Computed values

Q: What does GGA-PBEsol give for Zn4BeSeTe4 (No. 160) (remark: doubtful)?
A: The static dielectric constant is 10.8.

Task: estimate the PET-OMat-S+D3(BJ) (machine-learned potential) result for P2S3 (No. 14) (remark: without LO-TO splitting).
Answer: highest zone-center phonon frequency 501 cm-1

Task: estimate the r²SCAN result for Mg6S2Te3Se (P1).
Answer: density 3.275 g/cm³, mean distance to the nearest neighbour 2.556 Å, lattice constant a 7.441 Å, lattice constant b 7.475 Å, lattice constant c 7.482 Å and mean distance from the Mg site to its 4 nearest neighbours 2.649 Å

Task: estimate the r²SCAN result for MoCr2Nb2Ta (No. 65) ((010)-plane biaxial strain: -1.2%).
Answer: lowest optical phonon at the zone centre (negative if imaginary) 76.72 cm⁻¹

Q: What does r²SCAN give for SrAl2O4 (P21/m)?
A: The mean electron effective mass is 1.19 m_e.

Task: estimate the r²SCAN result for SrYScTe4 (P2/m) (+2.4% biaxial strain in the (001) plane, other dimensions held).
Answer: calculated band gap 1.09 eV

Q: What does r²SCAN give for GaAl3Zn4As4O4 (No. 1)?
A: The density is 4.892 g/cm³, the mean distance to the nearest neighbour is 2.036 Å, the lattice constant a is 5.969 Å, the lattice constant b is 6.187 Å, the lattice constant c is 7.132 Å and the mean distance from the Zn site to its 3 nearest neighbours is 2.101 Å.

Q: What does N12 give for RuMo2Ti (No. 216) (pressurized to 9 GPa)?
A: The mean Fermi velocity is 2.986 10⁵ m/s.